With DFT-PBEsol, we obtain for Sc2Co3Au4 in Fmmm an energy of formation of -0.41 eV per atom.
With DFT (LDA), we obtain for In5Sb2PS3 in Pmm2 (remark: doubtful: it includes the strain energy of another functional's geometry) an energy of formation of -0.28 eV per atom.
With GAM, we obtain for Ru3Rh4Co7 in P3m1 (remark: doubtful: it includes the strain energy of another functional's geometry) an energy of formation of 0.11 eV per atom.
Calculations on Ga2SeSTe in Cc with DFT-r2SCAN yield an energy of formation of -0.66 eV per atom.
With DFT-HSE06, we obtain for Fe7Co2 in P-3m1 (remark: doubtful: it includes the strain energy of another functional's geometry) an energy of formation of -0.11 eV per atom.
With r2SCAN+rVV10, we obtain for Ni5In3Sn2 in Cmcm (remark: doubtful: it includes the strain energy of another functional's geometry) an energy of formation of -0.22 eV per atom.
With DFT (LDA), we obtain for CuGe in P63/mmc (remark: doubtful: it includes the strain energy of another functional's geometry) an energy of formation of 0.10 eV per atom.
Calculations on TbCuSb2 in P4/nmm with DFT-PBEsol yield an energy of formation of -0.67 eV per atom.